Simulation summary

Al4PAsSb2 in R3m / PET-MAD-S 1.6 (machine-learned potential) / average volume per atom: 25 Å³ per atom
CsYS2 in R-3m / PBEsol+U / average volume per atom: 28 Å³ per atom
Y2PtAu in Amm2 / r²SCAN / average volume per atom: 23 Å³ per atom
ZrSn2 in Fddd / HSE06 / average volume per atom: 23 Å³ per atom